Calculated properties

Formula, Space group, System, Theory, Remark, Result
LaTiO3, "R-3c, #167", "nitrogen dopant on an oxygen site, 1/18 substitution", r2SCAN+D3(BJ), -, mean density of states in a window of roughly ±0.4 eV centred on EF 0.426 states/eV per atom
Y8GeAs3Te3, "R-3m, #166", "neutral hydrogen interstitial defect, simulation box of 30 atoms", r²SCAN, -, mean density of states in a window of roughly ±0.4 eV centred on EF 0.391 states/eV per atom
ScZr4Se8, "R-3m, #166", "neutral zirconium monovacancy (site 2 of 2), simulation box of 26 atoms", HSE06, -, mean density of states in a window of roughly ±0.4 eV centred on EF 0.264 states/eV per atom
Fe3PtPdNi3, "P4mm, #99", "copper dopant on a palladium site, 1/4 substitution", r²SCAN, -, mean density of states in a window of roughly ±0.4 eV centred on EF 0.737 states/eV per atom; spin polarization near the Fermi level -62.02 %; total spin moment per cell 47.22 μ_B; largest local spin magnetic moment μ_spin 3.213 μ_B
cubic VN, -, -, SCAN, -, mean density of states in a window of roughly ±0.4 eV centred on EF 0.793 states/eV per atom
Nb2W2S5Se3, "P1, #1", "antimony dopant on a selenium site (site 3 of 3), 1/6 substitution", GFN1-xTB (tight binding), -, mean density of states in a window of roughly ±0.4 eV centred on EF 0.657 states/eV per atom
ZrRhAs, "P31m, #157", "neutral zirconium monovacancy, simulation box of 27 atoms", r²SCAN, "doubtful: the average over energy may be far from the value at the Fermi level itself, and can even change the other way", mean density of states in a window of roughly ±0.4 eV centred on EF 0.518 states/eV per atom
TaWRu6, P4/mmm, "neutral W-on-Ru antisite (next to 8 Ru, 2 Ta and 2 W), 32-atom cell", PBEsol, -, mean density of states in a window of roughly ±0.4 eV centred on EF 0.997 states/eV per atom
Mo3Al8, C2/m, "Ag substituting for Al (site 4 of 4), 1 in 24", r2SCAN+SOC, -, mean density of states in a window of roughly ±0.4 eV centred on EF 0.286 states/eV per atom
Al5Ge, "Cmmm, #65", "neutral boron interstitial defect, simulation box of 36 atoms", OFR2, -, mean density of states in a window of roughly ±0.4 eV centred on EF 0.385 states/eV per atom
Nb10Si6C, P-31m, "neutral Nb interstitial, 34-atom cell", TASK, -, mean density of states in a window of roughly ±0.4 eV centred on EF 0.431 states/eV per atom
Ca2Nb3O8, "C2/m, #12", "neutral niobium monovacancy (site 2 of 2), simulation box of 26 atoms", r2SCAN+rVV10, "doubtful: a missing or small moment may come from starting with too little spin, or none", mean density of states in a window of roughly ±0.4 eV centred on EF 0.097 states/eV per atom
ZrCo2Al, Fm-3m, "Pb substituting for Al, 1 in 8", r2SCAN+rVV10, -, mean density of states in a window of roughly ±0.4 eV centred on EF 0.414 states/eV per atom; spin polarization near the Fermi level 56.41 %; total spin moment per cell 9.005 μ_B; largest local spin magnetic moment μ_spin 0.936 μ_B
Ti2S3, "R-3, #148", "phosphorus dopant on a sulfur site, 1/18 substitution", r²SCAN, -, mean density of states in a window of roughly ±0.4 eV centred on EF 0.581 states/eV per atom
mitrofanovite Pt3Te4, -, "aluminum dopant on a platinum site (next to 3 Pt and 3 Te), 1/12 substitution", MS-PBEl, -, mean density of states in a window of roughly ±0.4 eV centred on EF 0.368 states/eV per atom
TiTaCo2Al4, "P4mm, #99", "vanadium dopant on a tantalum site, 1/4 substitution", PBEsol, -, mean density of states in a window of roughly ±0.4 eV centred on EF 0.722 states/eV per atom
Ti6Rh7Al16, "Fm-3m, #225", "germanium dopant on an aluminum site (9-fold site), 1/16 substitution", rev-vdW-DF2, -, mean density of states in a window of roughly ±0.4 eV centred on EF 0.514 states/eV per atom
Sc3Pd2, "R-3, #148", "neutral palladium monovacancy, simulation box of 30 atoms", PBEsol, -, mean density of states in a window of roughly ±0.4 eV centred on EF 1.139 states/eV per atom
Ba5Bi2P, "P-1, #2", "neutral barium monovacancy (13-fold site), simulation box of 32 atoms", MS-PBEl, -, mean density of states in a window of roughly ±0.4 eV centred on EF 0.373 states/eV per atom
LaZnSn, "P63/mmc, #194", "hafnium dopant on a lanthanum site (site 1 of 2), 1/12 substitution", r²SCAN, -, mean density of states in a window of roughly ±0.4 eV centred on EF 0.301 states/eV per atom
Mg5PtZn4, "P4/mmm, #123", -, PBEsol, doubtful, mean density of states in a window of roughly ±0.4 eV centred on EF 0.271 states/eV per atom
ZrTaSe2Te2, C2/m, -, r2SCAN+D3(BJ), -, mean density of states in a window of roughly ±0.4 eV centred on EF 0.384 states/eV per atom
HfZr2TaSe8, "C2/m, #12", "chlorine dopant on a selenium site (site 4 of 4), 1/16 substitution", rVV10, -, mean density of states in a window of roughly ±0.4 eV centred on EF 0.404 states/eV per atom
Mg3Y3CuZnGa, "P3, #143", "neutral carbon interstitial defect, simulation box of 27 atoms", HSE06, -, mean density of states in a window of roughly ±0.4 eV centred on EF 0.556 states/eV per atom